KCdFBrCl (Cm) was studied in PET-MAD-S 1.6 (machine-learned potential), where its arithmetic mean of the Voigt and Reuss shear moduli equals 6.66 GPa, its E_Hill equals 17.67 GPa, its largest normal-mode wavenumber at the simulation cell's Brillouin-zone center equals 390.7 1/cm, its E − E(Pm order, 57% unlike pairs) equals -3.521 meV atom⁻¹, its Poisson's ratio (Voigt–Reuss–Hill average) equals 0.326 and its polycrystalline longitudinal sound velocity equals 2.644 km/s.
the palladium indium bismuth antimonide Pd₆In₂BiSb (P-6m2) was studied in MACE-MPA-0 (machine-learned potential), where its arithmetic mean of the Voigt and Reuss shear moduli equals 13.88 GPa, its E_Hill equals 39.73 GPa, its elastic constant C11 equals 125.2 GPa, its elastic constant C12 equals 117.5 GPa, its elastic constant C13 equals 54.37 GPa and its elastic constant C33 equals 164.0 GPa.
ScInSn intermetallic (Cmcm) was studied in PET-MAD-S 1.6 (machine-learned potential), where its arithmetic mean of the Voigt and Reuss shear moduli equals 35.22 GPa, its E_Hill equals 88.16 GPa, its Poisson's ratio (Voigt–Reuss–Hill average) equals 0.252, its polycrystalline longitudinal sound velocity equals 3.994 km/s, its isotropic aggregate V_S equals 2.301 km/s and its Debye temperature derived from elastic moduli equals 266.8 K.
Ti₂CrPt₉ intermetallic (P4/mmm) was studied in MACE-MPA-0 (machine-learned potential), where its arithmetic mean of the Voigt and Reuss shear moduli equals 106.8 GPa, its E_Hill equals 279.7 GPa, its elastic constant C11 equals 358.9 GPa, its elastic constant C12 equals 186.1 GPa, its elastic constant C13 equals 186.8 GPa and its elastic constant C33 equals 354.4 GPa.
Within MACE-MPA-0 (machine-learned potential), Ti₃TaCN (Amm2) is found to have an arithmetic mean of the Voigt and Reuss shear moduli of 108.6 GPa, an E_Hill of 280.2 GPa, a Poisson's ratio (Voigt–Reuss–Hill average) of 0.290, a polycrystalline longitudinal sound velocity of 7.015 km/s, an isotropic aggregate V_S of 3.816 km/s and a Debye temperature derived from elastic moduli of 538.9 K.
TiMo₄In intermetallic (F-43m) was studied in PET-OMat-S (machine-learned potential), where its arithmetic mean of the Voigt and Reuss shear moduli equals 58.26 GPa, its E_Hill equals 157.5 GPa, its elastic constant C11 equals 239.1 GPa, its elastic constant C12 equals 145.6 GPa, its elastic constant C44 equals 67.52 GPa and its Poisson's ratio (Voigt–Reuss–Hill average) equals 0.351.
Ba₂Al₂P₂O (I4/mmm) was studied in MACE-MPA-0 (machine-learned potential), where its arithmetic mean of the Voigt and Reuss shear moduli equals 12.60 GPa, its E_Hill equals 34.49 GPa, its elastic constant C11 equals 71.65 GPa, its elastic constant C12 equals 58.16 GPa, its elastic constant C13 equals 23.24 GPa and its elastic constant C33 equals 58.15 GPa.
BaSrAu₂Sn intermetallic (Cm) was studied in PET-MAD-S 1.6 (machine-learned potential), where its arithmetic mean of the Voigt and Reuss shear moduli equals 16.77 GPa, its E_Hill equals 44.83 GPa, its largest normal-mode wavenumber at the simulation cell's Brillouin-zone center equals 126.9 1/cm, its E − E(Imm2 order, 100% unlike pairs) equals -2.675 meV atom⁻¹, its Poisson's ratio (Voigt–Reuss–Hill average) equals 0.336 and its polycrystalline longitudinal sound velocity equals 2.833 km/s.
Within MACE-MPA-0 (machine-learned potential), the hafnium gold zinc carbide Hf₄AuZnC₂ (P-6m2) is found to have an arithmetic mean of the Voigt and Reuss shear moduli of 61.68 GPa, an E_Hill of 156.9 GPa, an elastic constant C11 of 225.4 GPa, an elastic constant C12 of 81.25 GPa, an elastic constant C13 of 68.14 GPa and an elastic constant C33 of 161.8 GPa.
In4PSb3 (I-42m) was studied in DFT-PBEsol, where its arithmetic mean of the Voigt and Reuss shear moduli equals 22.75 GPa, its E_Hill equals 58.88 GPa, its elastic constant C11 equals 68.05 GPa, its elastic constant C12 equals 37.41 GPa, its elastic constant C13 equals 37.60 GPa and its elastic constant C33 equals 67.57 GPa.
Within MACE-MPA-0 (machine-learned potential), SrScAlSe4 (P4/nbm) is found to have an arithmetic mean of the Voigt and Reuss shear moduli of 9.98 GPa, an E_Hill of 26.75 GPa, an elastic constant C11 of 40.05 GPa, an elastic constant C12 of 24.45 GPa, an elastic constant C13 of 12.54 GPa and an elastic constant C33 of 75.87 GPa.
YInOS₂ (P4/nmm) was studied in DFT-r2SCAN, where its arithmetic mean of the Voigt and Reuss shear moduli equals 36.90 GPa, its E_Hill equals 96.64 GPa, its elastic constant C11 equals 152.8 GPa, its elastic constant C12 equals 51.01 GPa and its elastic constant C13 equals 51.55 GPa.
Within MACE-MPA-0 (machine-learned potential), Ni₆ZnPb intermetallic (P-6m2) is found to have an arithmetic mean of the Voigt and Reuss shear moduli of 55.37 GPa, an E_Hill of 147.8 GPa, an elastic constant C11 of 217.5 GPa, an elastic constant C12 of 117.6 GPa, an elastic constant C13 of 103.7 GPa and an elastic constant C33 of 261.7 GPa.
Within MACE-MPA-0 (machine-learned potential), VMo5Si2 (P-4m2) is found to have an arithmetic mean of the Voigt and Reuss shear moduli of 119.7 GPa, an E_Hill of 311.6 GPa, an elastic constant C11 of 464.9 GPa, an elastic constant C12 of 173.1 GPa, an elastic constant C13 of 161.8 GPa and an elastic constant C33 of 438.3 GPa.
Within PET-OMat-S (machine-learned potential), YB₂C (Pmma) is found to have an arithmetic mean of the Voigt and Reuss shear moduli of 124.4 GPa, an E_Hill of 296.6 GPa, a Poisson's ratio (Voigt–Reuss–Hill average) of 0.192, a polycrystalline longitudinal sound velocity of 8.466 km/s, an isotropic aggregate V_S of 5.227 km/s and a Debye temperature derived from elastic moduli of 767.8 K.
SrRh₆Sn₃Bi intermetallic (P-6m2) was studied in PET-OMAD-S (machine-learned potential), where its arithmetic mean of the Voigt and Reuss shear moduli equals 49.04 GPa, its E_Hill equals 132.0 GPa, its elastic constant C11 equals 202.8 GPa, its elastic constant C12 equals 120.7 GPa, its elastic constant C13 equals 110.5 GPa and its elastic constant C33 equals 196.2 GPa.
the cesium palladium hydride Cs₂PdH₆ (Fm-3m) (on the lattice of Rb2PdH6) was studied in WC, where its arithmetic mean of the Voigt and Reuss shear moduli equals 5.27 GPa, its E_Hill equals 14.73 GPa, its elastic constant C11 equals 31.02 GPa, its elastic constant C12 equals 20.58 GPa and its elastic constant C44 equals 5.30 GPa.
NbWCu₂Al₄ intermetallic (C222) (C222 order) was studied in PET-OMAD-S (machine-learned potential), where its arithmetic mean of the Voigt and Reuss shear moduli equals 63.65 GPa, its E_Hill equals 165.9 GPa, its largest normal-mode wavenumber at the simulation cell's Brillouin-zone center equals 403.4 1/cm, its total-energy difference E − E(ordered C2) equals 1.296 meV atom⁻¹, its Poisson's ratio (Voigt–Reuss–Hill average) equals 0.303 and its polycrystalline longitudinal sound velocity equals 5.532 km/s.
Within PET-OMat-S (machine-learned potential), CaAgAuSiTe3Se (P1) is found to have an arithmetic mean of the Voigt and Reuss shear moduli of 6.43 GPa, an E_Hill of 16.99 GPa, a Poisson's ratio (Voigt–Reuss–Hill average) of 0.320, a polycrystalline longitudinal sound velocity of 2.076 km/s, an isotropic aggregate V_S of 1.067 km/s and a Debye temperature derived from elastic moduli of 113.7 K.
TaAgZn6 (P4/mmm) was studied in PET-MAD-S 1.6 (machine-learned potential), where its arithmetic mean of the Voigt and Reuss shear moduli equals 33.77 GPa, its E_Hill equals 91.49 GPa, its elastic constant C11 equals 146.2 GPa, its elastic constant C12 equals 68.14 GPa, its elastic constant C13 equals 98.48 GPa and its elastic constant C33 equals 120.6 GPa.
Within PET-OMAD-S (machine-learned potential), Al₂B₅N₄P₃ (Imm2) is found to have an arithmetic mean of the Voigt and Reuss shear moduli of 107.0 GPa, an E_Hill of 271.2 GPa, a Poisson's ratio (Voigt–Reuss–Hill average) of 0.267, a Vickers hardness H_V from an empirical formula of 16.16 GPa, a polycrystalline longitudinal sound velocity of 10.27 km/s and an isotropic aggregate V_S of 5.792 km/s.
LiYbRhSb (F-43m) was studied in SevenNet-0 (machine-learned potential), where its arithmetic mean of the Voigt and Reuss shear moduli equals 30.02 GPa, its E_Hill equals 80.70 GPa, its elastic constant C11 equals 108.7 GPa, its elastic constant C12 equals 75.20 GPa, its elastic constant C44 equals 44.35 GPa and its Poisson's ratio (Voigt–Reuss–Hill average) equals 0.344.
Within PET-OMat-S (machine-learned potential), Ru₄Cu₃Al₃ intermetallic (Cm) is found to have an arithmetic mean of the Voigt and Reuss shear moduli of 58.74 GPa, an E_Hill of 158.3 GPa, a Poisson's ratio (Voigt–Reuss–Hill average) of 0.348, a polycrystalline longitudinal sound velocity of 5.458 km/s, an isotropic aggregate V_S of 2.638 km/s and a Debye temperature derived from elastic moduli of 372.6 K.
Rh₃Ni intermetallic (R-3m) was studied in MACE-MPA-0 (machine-learned potential), where its arithmetic mean of the Voigt and Reuss shear moduli equals 127.2 GPa, its E_Hill equals 327.6 GPa, its elastic constant C11 equals 455.9 GPa, its elastic constant C12 equals 177.1 GPa, its elastic constant C13 equals 150.2 GPa and its elastic constant C33 equals 451.4 GPa.
Within PET-OMat-S (machine-learned potential), the molybdenum palladium silicide MoPd₃Si₅ (P3m1) is found to have an arithmetic mean of the Voigt and Reuss shear moduli of 21.39 GPa, an E_Hill of 60.80 GPa, an elastic constant C11 of 150.8 GPa, an elastic constant C12 of 109.7 GPa, an elastic constant C13 of 116.1 GPa and an elastic constant C33 of 186.7 GPa.
Within PET-OMAD-S (machine-learned potential), In₂AlP₂As (I4/mmm) is found to have an arithmetic mean of the Voigt and Reuss shear moduli of 37.92 GPa, an E_Hill of 98.45 GPa, an elastic constant C11 of 127.1 GPa, an elastic constant C12 of 79.99 GPa, an elastic constant C13 of 34.59 GPa and an elastic constant C33 of 178.7 GPa.
Within DFT-PBEsol, ordered Zr₀.₇₅Ti₀.₂₅O₂ (Cmmm) is found to have an arithmetic mean of the Voigt and Reuss shear moduli of 98.61 GPa, an E_Hill of 256.5 GPa, a Poisson's ratio (Voigt–Reuss–Hill average) of 0.300, a polycrystalline longitudinal sound velocity of 8.191 km/s and an isotropic aggregate V_S of 4.374 km/s.
PrRhNiSnSb (P4/nmm) was studied in PET-OMat-S (machine-learned potential), where its arithmetic mean of the Voigt and Reuss shear moduli equals 42.90 GPa, its E_Hill equals 113.2 GPa, its elastic constant C11 equals 154.3 GPa, its elastic constant C12 equals 58.66 GPa, its elastic constant C13 equals 93.32 GPa and its elastic constant C33 equals 149.5 GPa.
Within PET-OMAD-S (machine-learned potential), the silver thallium titanium sulfide Ag₃TlTiS₄ (P-43m) is found to have an arithmetic mean of the Voigt and Reuss shear moduli of 3.75 GPa, an E_Hill of 10.91 GPa, an elastic constant C11 of 61.41 GPa, an elastic constant C12 of 32.30 GPa, an elastic constant C44 of 0.75 GPa and a Poisson's ratio (Voigt–Reuss–Hill average) of 0.457.
Fe4Pt4Ni (I4/mmm) was studied in EAM (force field), where its arithmetic mean of the Voigt and Reuss shear moduli equals 50.66 GPa, its E_Hill equals 140.3 GPa, its elastic constant C11 equals 295.8 GPa, its elastic constant C12 equals 124.7 GPa, its elastic constant C13 equals 184.2 GPa and its elastic constant C33 equals 242.2 GPa.
Within Stillinger-Weber (force field), Hg₂CdSTe₂ (I-4m2) is found to have an arithmetic mean of the Voigt and Reuss shear moduli of 18.41 GPa, an E_Hill of 49.11 GPa, an elastic constant C11 of 75.56 GPa, an elastic constant C12 of 32.07 GPa, an elastic constant C13 of 40.13 GPa and an elastic constant C33 of 66.92 GPa.
BaSeCl (Immm) was studied in PET-MAD-S 1.6 (machine-learned potential) (remark: doubtful: the cell is unstable against strain in DFT), where its arithmetic mean of the Voigt and Reuss shear moduli equals 11.73 GPa, its E_Hill equals 30.73 GPa, its Poisson's ratio (Voigt–Reuss–Hill average) equals 0.309, its polycrystalline longitudinal sound velocity equals 3.221 km/s, its isotropic aggregate V_S equals 1.692 km/s and its Debye temperature derived from elastic moduli equals 173.9 K.